Computed values

Calculations on the gas-phase dissociation InMe(tBu) → InMe + tBu with PBE0-D3(BJ)//ωB97X-D3(BJ) (remark: not checked against measurements) yield a bond dissociation energy at 0 K of 0.61 eV.

Calculations on Sc on Cu's site in Cu (Fm-3m) with r²SCAN + defect scattering theory yield a residual resistivity in the dilute limit of 6.55 μΩ cm per at.%.

Calculations on Ti(NH)I(ads) → Ti(NH)(ads) + I(ads) on TiN(100) with mixed N/Ti termination with r²SCAN+rVV10//rev-vdW-DF2 (remark: this method puts whole depositions too far uphill) yield a reaction energy (each species adsorbed separately) of 1.42 eV.

With DFT-HSE06, we obtain for substitutional chromium on the gallium site in monoclinic ZnGaInO4 (P2/m) (Ga and Zn ordered in rows, charge +1, spin 1, about Cs symmetry, nucleus: Cr with 5 O at 1.75 to 2.09 Å, part of the defect and with the most spin) (remark: transition-metal guests' couplings missed their lab check; the orbital term is left out, and may be large) an isotropic ⁵³Cr hyperfine coupling a of 26.2 MHz and an axial ⁵³Cr hyperfine coupling b (A∥ = a + 2b) of -11.9 MHz.

With r²SCAN on HSE06 geometries, we obtain for a vanadium interstitial defect in Si-I (charge +2, spin 3/2, about Td symmetry, nucleus: Si with 4 Si at 2.34 to 2.42 Å and 1 V at 2.48 Å, 2.48 Å from the atom with the most spin, mean of 4 alike) a net spin on the atom (in its Voronoi cell) of 0.022 electrons.

Calculations on a full inhibitor layer of phenol (bound by phenol + OH* → C6H5O* + H2O) on amorphous Al2O3 with 7.2 OH per nm² (1.11 nm² cell, 3.6 molecules per nm²) with ωB97M-V//r²SCAN+rVV10 (remark: r2SCAN+rVV10 missed its lab check on layers' densities and losses; one patch of a glass that a learned potential made; the slab has a lower form) yield a mean reaction energy per molecule of -0.50 eV and a reaction energy of putting back the most weakly held molecule of -0.44 eV.

With ωB97M-V//ωB97X-D3(BJ), we obtain for the gas-phase ion-pair formation e⁻ + AlCl2(hfac) → AlCl2⁺ + hfac⁻ + e⁻ (hfac: hexafluoroacetylacetonato) (remark: not checked against measurements) a thermochemical threshold energy at 0 K of 9.68 eV.

Calculations on the reaction Mo(acac)* → Mo(CH3C(O)CHC(CH2)O)* + H* on Mo(111) (acac: acetylacetonate) with harmonic transition-state theory on r²SCAN+rVV10//rev-vdW-DF2 (remark: the same calculation in rev-vdW-DF2 missed its lab check on barriers) yield a log10 of the forward rate constant in s⁻¹ (200 °C) of 9.3, a log10 of the forward rate constant in s⁻¹ (300 °C) of 9.9, a log10 of the forward rate constant in s⁻¹ (400 °C) of 10.3 and a log10 of the backward rate constant in s⁻¹ (300 °C, per site at unit coverages) of 2.9.

Calculations on the gas-phase dissociative ionization e⁻ + GaMePh → GaPh + CH3⁺ + 2 e⁻ with ωB97M-V//ωB97X-D3(BJ) (remark: not checked against measurements) yield a thermochemical threshold energy at 0 K of 11.10 eV.

Calculations on the aqueous equilibrium [VO(OH)3] + H3PO4 + H2O ⇌ [VO2(H2PO4)(H2O)3] (ligand, in any protonation state: phosphate) with LC-ωPBE-D3(BJ)/SMD//B3LYP-D4 with no outer waters (remark: not checked against measurements, and ωB97M-V/SMD's mean absolute error on binding constants is 8.1 log units) yield a log10 of the equilibrium constant at 25 °C of -4.0.

Calculations on the reaction O-H* + Ru(EtCp)(dmpd) → O-Ru(EtCp)* + Hdmpd (Ru(EtCp)(dmpd) = (2,4-dimethylpentadienyl)(ethylcyclopentadienyl)ruthenium) at a full inhibitor layer of (dimethylamino)trimethylsilane (bound by SiMe3(NMe2) + H* → SiC3H9* + C2H7N; 0.7 per nm²) on methylated amorphous SiO2 (a model of SiOCH), with 2.8 Si-CH3 and 1.4 OH per nm² (1.45 nm² cell) with r²SCAN+rVV10 (remark: not checked against measurements; one patch of a glass that a learned potential made; the slab may have a lower form) yield a reaction energy (from the separated reactants to the adsorbed products) of 0.10 eV and a reaction energy (from the separated reactants to the separated products) of 1.77 eV.

With transition-state theory on rev-vdW-DF2//r²SCAN+rVV10, we obtain for the reaction [C2H2N3]* + Ru(EtCp)2 → EtCp* + [C2H2N3]Ru(EtCp) (Ru(EtCp)2 = bis(ethylcyclopentadienyl)ruthenium) at a full inhibitor layer of 1,2,4-triazole (bound by triazole + NH2* → C2H2N3* + NH3; 3.4 per nm²) on NH2/NH-terminated amorphous Si3N4 (4.3 NH2/nm², 4.3 NH/nm²) (cell footprint 1.16 nm², gas pressure set to 10 Pa) (remark: not checked against measurements; from a constrained structure, not a true saddle; its edge-sharing tetrahedra may be unusually reactive; one patch of a glass that a learned potential made; the final products' energy is unknown; the slab has a lower form; with estimated vibrations) a log10 of the net rate per site in s⁻¹, ignoring competing reactions (150 °C) of -49.9, a log10 of the net rate per site in s⁻¹, ignoring competing reactions (250 °C) of -40.6 and a log10 of the net rate per site in s⁻¹, ignoring competing reactions (350 °C) of -34.3.

With RPBE on r²SCAN+rVV10 geometries, we obtain for 1T-PtS2 monolayer, free-standing, with adjacent upper-face and lower-face S vacancies at minimum separation and one Ag atom (remark: the same calculation in r2SCAN+rVV10 missed its lab check; the empty opening is metastable) a binding energy (at its deepest site, against the free atom, positive if bound) of 1.78 eV, an energy relative to the free atom (at the transition state for passing through) of -0.01 eV, an energy relative to an adatom on the pristine sheet (at its deepest site) of -1.26 eV and an energy relative to an adatom on the pristine sheet (at the transition state for passing through) of 0.52 eV.

Calculations on P at a subsurface interstitial site of Si-terminated tetragonal MoSi2(112) (P areal density 1.2 nm⁻², energetically preferred site between 2.15 and 4.3 Å deep) with BEEF-vdW on rescaled rev-vdW-DF2 geometries (remark: the same calculation in rev-vdW-DF2 missed its lab check on pure metals; metastable, as a structure with a displaced host atom lies over 1 eV lower) yield an absorption energy (P taken from gaseous PH3 minus 3/2 H2, negative if exothermic) of 4.93 eV and an energy relative to P on the surface of 5.93 eV.

With ωB97M-V//ωB97X-D3(BJ), we obtain for the gas-phase dissociation BEtCl⁻ → BEt + Cl⁻ (remark: not checked against measurements) a dissociation energy at 0 K of 1.22 eV.

Calculations on a slab model of the orthorhombic Pca21 ZrO2 (101) surface (free-standing, 8 cation layers) (polar along c, each face carrying 3 H2O per 37 Å² cell, with 1 H⁺ fewer on the positive face and 1 more on the negative face) with r²SCAN+rVV10 (remark: not checked against measurements) yield a mean cation Bader charge in cation layer 1 (counted from the polarization's positive face) of 2.68 e, a mean cation Bader charge in cation layer 2 (counted from the polarization's positive face) of 2.68 e, a mean cation Bader charge in cation layer 3 (counted from the polarization's positive face) of 2.68 e, a mean cation Bader charge in cation layer 4 (counted from the polarization's positive face) of 2.68 e, a mean cation Bader charge in cation layer 5 (counted from the polarization's positive face) of 2.68 e and a mean cation Bader charge in cation layer 6 (counted from the polarization's positive face) of 2.68 e.

Calculations on the gas-phase ion-pair formation e⁻ + TiCpMe2 → TiMe2⁺ + Cp⁻ + e⁻ with PBE0-D3(BJ)//ωB97X-D3(BJ) (remark: not checked against measurements) yield a thermochemical threshold energy at 0 K of 8.99 eV.

With DFT-r2SCAN, we obtain for orthorhombic GaPdY (Pnma) (r2SCAN-relaxed structure, b < a < c) a product ρλ of resistivity and mean free path (constant mean free path, along a) of 13.2 ×10⁻¹⁶ Ω m², a product ρλ of resistivity and mean free path (constant mean free path, along b) of 13.6 ×10⁻¹⁶ Ω m², a product ρλ of resistivity and mean free path (constant mean free path, along c) of 24.6 ×10⁻¹⁶ Ω m² and a product ρλ of resistivity and mean free path (constant mean free path, from the conductivity's mean over directions) of 15.8 ×10⁻¹⁶ Ω m².

Calculations on the reaction Ru(tmm)(CO)3 → Ru(tmm)(CO)2* + CO* (Ru(tmm)(CO)3 = tricarbonyl(trimethylenemethane)ruthenium) at a full inhibitor layer of hexanethiol (bound by HexSH → C6H13S* + ½ H2; 5.7 per nm²) on bare Ru(0001) (1.57 nm² cell) with r²SCAN+rVV10 (remark: a spectator ligand has slipped on or left its metal; the inhibitors move aside, over an unknown barrier) yield a Bader charge of the reacting C atom at the transition state of 0.41 e.

Calculations on Si substituting for Al at the (101)[010] symmetric tilt grain boundary in θ-CuAl2 (4.34 solute atoms per nm²) with r²SCAN + Landauer transport (remark: this method missed its lab check on pure metals' clean boundaries; a lower structure of the clean boundary exists; may not be converged) yield a specific resistance added to the clean boundary's of 0.125 fΩ m², a specific resistance of 0.793 fΩ m², a mean electron reflection probability of 43.7 % and a Landauer conductance per area of 0.5503 ×10¹⁵ S/m².

Calculations on a pair of neutral Os atoms in vacuum (zero of energy at infinitely separated atoms, lowest electronic state obtained) with scalar-relativistic ωB97M-V (remark: not checked against measurements) yield an interaction energy (1 Å apart) of 291.9 eV.

With r²SCAN + a Boltzmann size-effect model, we obtain for tetragonal ZnCdPt2 (P4/mmm) (J ⟂ [1-10] within the (111) surface plane, single crystal, Fuchs-Sondheimer-type diffuse surfaces with p = 0) (remark: not checked against measurements; its bulk resistivity comes from a calculation that missed its lab check) a square-wire resistivity at 295 K (5 nm wide) of 21.3 μΩ cm, a square-wire resistivity at 295 K (10 nm wide) of 12.1 μΩ cm and a square-wire resistivity at 295 K (20 nm wide) of 7.45 μΩ cm.

Calculations on Mg on Hf's site in a stack of monoclinic HfO2(010) between TiN(001) electrodes (3.2 Å from the electrode's outer plane at interface 1, in the monoclinic HfO2, at a site bonded to 7 O, 9.4×10¹³ per cm²) with DFT-HSE06 (remark: one site in one model; a hybrid's energy for a metal is a doubtful reference; not checked against measurements) yield a formation energy at the electrode's Fermi level (against hcp Mg and hcp Hf) of 1.03 eV.

With PBEsol ΔSCF on r²SCAN geometries, we obtain for a defect pair of substitutional nitrogen on the oxygen site and the oxygen vacancy in monoclinic HfO2 (P21/c) (charge -1, on the O site with 4 Hf at 2.14 to 2.25 Å, atom: N with 4 Hf at 2.08 to 2.19 Å and 2 O at 2.56 to 2.68 Å, part of the defect) (remark: such values missed their lab check) a core-level N 1s binding-energy shift (relative to N on O's site at charge -1) of 0.06 eV.

Calculations on an O atom (bonded to 4 Zn at 1.94 to 2.02 Å) in amorphous In-Zn oxide (In:Zn = 1:2) (defect-free, quenched sample 2) with HSE06 on r²SCAN geometries (remark: such values missed their lab check; a learned potential made the glass) yield a quadrupole coupling C_Q of ¹⁷O of 2.87 MHz.

With r²SCAN+rVV10//rev-vdW-DF2, we obtain for the reaction Co(iPr-amd)* → Co* + iPr-amd* on Co(0001) (iPr-amd: N,N'-diisopropylacetamidinate) (remark: the same calculation in rev-vdW-DF2 missed its lab check) an activation barrier from the adsorbed reactant of 0.55 eV.

With B2GP-PLYP-D3(BJ)//ωB97X-D3(BJ), we obtain for the gas-phase ion-pair formation e⁻ + SiH2(tBu) → SiH(tBu)⁺ + H⁻ + e⁻ (remark: not checked against measurements) a thermochemical threshold energy at 0 K of 10.09 eV.

Calculations on the jump of one matrix aluminum atom into an adjacent vacant aluminum site in hexagonal WAl5 (P6322) (Al(6g) → equivalent site, jump length 2.79 Å, fractional displacement (0.33, 0.66, 0)) with DFT-r2SCAN (remark: not checked against measurements) yield an energy barrier of 0.63 eV.

Calculations on a random zinc-blende In0.75Al0.25P alloy with DFT-r2SCAN yield a lattice constant a of 5.793 Å, a mean Al-P bond length of 2.394 Å and a mean In-P bond length of 2.549 Å.

With DFT-r2SCAN, we obtain for an N dangling bond (backed by three Ga) with added H near the interface of SiO2 on the polar faces of GaN (SiO2/GaN interface 2, nitrogen-polar (000-1) orientation of the GaN, 1.1 Å into the GaN) (remark: one site in one model; a lower structure may be missing; not checked against measurements) a binding energy (positive if bound) relative to a free H atom (charge 0 before and after) of 4.92 eV, a binding energy (positive if bound) relative to a free H atom (Fermi level at the VBM of GaN) of 4.92 eV, a binding energy (positive if bound) relative to a free H atom (Fermi level at mid-gap of GaN) of 4.92 eV and a binding energy (positive if bound) relative to a free H atom (Fermi level at the CBM of GaN) of 3.75 eV.

Calculations on Al-terminated γ-TiAl(110) with one Al atom replaced by Br at a depth of 5.5 Å (indexing convention: 4 atoms per unit cell) with BEEF-vdW on rescaled rev-vdW-DF2 geometries (remark: the same calculation in rev-vdW-DF2 missed its lab check on pure metals) yield a substitution energy (Br taken from gaseous HBr minus ½ H2, Al returned to solid Al) of 2.82 eV.

With ωB97M-V//ωB97X-D3(BJ), we obtain for the gas-phase dissociative electron attachment e⁻ + GaCl2(dmp) → GaCl(dmp)⁻ + Cl (dmp: 3-dimethylaminopropyl) (remark: not checked against measurements) a thermochemical threshold energy at 0 K of 3.34 eV.